Simulation summary

- Al in P63/mmc, hexagonal: r2SCAN bulk modulus 93 GPa [expt.: Al (Fm-3m): bulk modulus 75 GPa (293 K)]
- SnS in I-4, tetragonal: G0W0 with spin-orbit coupling theoretical band gap 1.83 eV [expt.: SnS (orthorhombic, Pnma): band gap 1.08 eV (single crystal, 300 K, indirect, optical absorption)]